PBE gives tetragonal Cs2AgMnS4 (I-4) an average volume per atom of 30.4 Å³/atom.